Computed values

formula & case & method & remark & result \\
\hline
bare Co(0001) & ordered monolayer of the thiol C2H6S (R-SH → RS* + ½ H2, R = ethyl), 3.81 molecules per nm², 1 per cell & r2SCAN+rVV10 on rev-vdW-DF2 geometries & not checked against measurements & reaction energy per molecule relative to the uncoated surface and gas-phase molecules (negative = favorable) -1.82 eV; work function of the bare surface 5.12 eV \\
Al$_2$O$_3$ (amorphous, 7.2 surface F per nm²) & F atom (bonded to Al of the surface; one of 2 alike) of reacted NF3 (split into NO (with O from the slab, with no bond to the surface) and 3 × F (on Al)), θ = 0.90 nm⁻² & r2SCAN ΔSCF on r2SCAN+rVV10 geometries & its lab check passed, but had no case like this; one small patch, and a learned potential made the glass; the surface is metastable, as it has a lower form; other products may be lower; less sure, as electrons probably drifted into a level that the hole pulls down & BE(F 1s) relative to E$_{vac}$ of the surface prior to adsorption (single-line experimental calibration) 691.84 eV \\
gas-phase reaction CH3CHCHN(CH3)CH3 → CH3N(CH3)CHCHCH2 + H & - & ωB97M-V//PBE0-D3(BJ) in PySCF & not checked against measurements & reaction enthalpy Δ$_r$H at T = 298 K 351.9 kJ mol⁻¹ \\
interstitial O in amorphous InGaZnO4 of low density (5.53 g/cm³) & mean over 3 sites with 1 In + 2 Zn around the defect's anion, Fermi level at the conduction band minimum, against ½O2 & HSE06 & a learned potential made the glass; not checked against measurements, and a related check on crystals missed & formation energy in charge state -2 -1.29 eV \\
[Ni(HO$_2$)(H$_2$O)$_5$]⁺(aq) = [Ni(HO$_2$)(OH)(H$_2$O)$_4$](aq) + H⁺(aq) & ligand, in any protonation state: peroxide & ωB97M-V/SMD//B3LYP-D4 with no outer waters and a literature proton hydration energy & this method missed its lab check; the method's mean absolute error on like measurements is 4.1 log units & pKa value at 25 °C 10.5; standard Gibbs free energy of reaction at 25 °C 59.7 kJ mol⁻¹ \\
bare MgO(100) & etch step CH3F(g) → CH3 (on 1 O) + F (on 1 Mg) (CH3F breaking its C-F bond), 1.41 nm² cell & HSE06-D3(BJ)//r2SCAN+rVV10 & not checked against measurements & ΔE‡ relative to the adsorbed reactants 2.49 eV; E(TS) − E(separated reactants) 2.09 eV; backward barrier 2.46 eV; overall forward barrier (maximum energy rise between any two states in reaction order) 2.49 eV \\
amorphous ternary oxide containing gallium and zinc in a mole ratio of 1 to 1 & Zn atom (bonded to 4 O; 3.29 Å from the defect) at an O vacancy (charge 0; the missing O was bonded to 2 Ga and 1 Zn; nearest metals Ga at 1.4 Å, Zn at 1.8 Å, Ga at 2.1 Å, Ga at 3.3 Å and Zn at 3.3 Å) & HSE06 on r2SCAN geometries & such values missed their lab check; a learned potential made the glass & ⁶⁷Zn NQCC (C_Q) 31.5 MHz \\
the reaction Ir(acac)3* + O* → Ir(CH3C(O)CC(CH3)O)(acac)2* + OH* on Ir(111) precovered with 5.0 O per nm² & 1.61 nm² cell, acac: acetylacetonate & harmonic transition-state theory on optB88-vdW//rev-vdW-DF2 & the same calculation in rev-vdW-DF2 missed its lab check on clean surfaces' barriers; the barrier may be too high, as the path starts above the reactants' lowest state; may be too fast, as any rise to the separated fragments isn't counted & log10 of the forward rate constant in site⁻¹ s⁻¹ at 200 °C and unit coverages 5.9; log10 of the forward rate constant in site⁻¹ s⁻¹ at 300 °C and unit coverages 7.3; log10 of the forward rate constant in site⁻¹ s⁻¹ at 400 °C and unit coverages 8.3 \\
beta-ZrF$_4$ (100) & reaction Zr(THF)2* + 4 F* → Zr vacancy + ZrF4(THF)2(g) at a top Zr atom (originally bonded to 6 F), surface area of 1.54 nm² per cell & HSE06-D3(BJ)//r2SCAN+rVV10 & not checked against measurements & energy cost of releasing the etch product from the surface into the gas phase 3.70 eV \\
N$_2$O on the clean rutile TiO$_2$(110) surface & intact molecule, surface coverage 0.87 nm^-2 & rev-vdW-DF2//r2SCAN+rVV10 & depends on the slab's thickness & adsorption energy, defined as E(adsorbate/surface) − E(surface) − E(free adsorbate) -0.39 eV \\
atomic H coadsorbed with 3.8 preadsorbed CO per nm² on Ru(0001) & in-plane cell area 1.59 nm² & rev-vdW-DF2 & this method missed its lab check on clean surfaces & formation energy referenced to gas-phase H$_2$ -0.56 eV \\
the reaction cyclo[CH2CH2CHCHCH]* → CpH* + H* on Rh(111) & - & RPBE//rev-vdW-DF2 & the saddle is mainly another motion than the bond's breaking & activation energy from the adsorbed reactant 0.37 eV \\
gaseous ZrCpCl2 & name: dichloro(cyclopentadienyl)zirconium & ωB97M-V//ωB97X-D3(BJ) & - & energy change of the cation on relaxation from the neutral geometry -0.08 eV \\
I substituting for one Ti atom at a depth of 3.8 Å in Si/Ti-terminated Ti$_5$Si$_3$(0001) & - & rev-vdW-DF2 & this method missed its lab check on pure metals & substitutional formation energy E$_f$ (μ_I from gaseous HI minus 1/2 H$_2$, μ_Ti from bulk solid Ti) 5.23 eV \\
rutile TiO$_2$ supercell (16 formula units) containing 1 oxygen vacancy and 2 Al substituting for Ti & most stable configuration found, (110)-oriented film coherently strained on RuO$_2$, Cm symmetry, ideal rutile axes with a ≤ b & LDA & the same calculation in r2SCAN+rVV10 missed its lab check; the rutile cell can't hold a distortion that may lower it; for one orientation of the dopants; the cell is polar, so this may be a frozen ferroelectric's response; r2SCAN+rVV10 missed a lab check of how strain shifts anatase's soft mode; undoped rutile TiO2 comes out much too soft & soft-mode frequency along the a axis 98 cm⁻¹; soft-mode wavenumber along b 98 cm⁻¹; frequency of the c-polarised soft phonon 102 cm⁻¹; soft-mode share of the a-axis lattice permittivity 0.10; ratio of the soft-mode dielectric strength to the ionic permittivity along b 0.10; fraction of the c-axis ionic permittivity due to the soft mode 0.13 \\
interstitial H in amorphous In-Ga-Zn oxide (In:Ga:Zn = 1:4:1) & 174-atom sample no. 7 & HSE06 & a learned potential made the glass; the activation energy is too high, to judge by measurements & long-range migration enthalpy E$_m$ from the ground-state site, q = +1 1.30 eV \\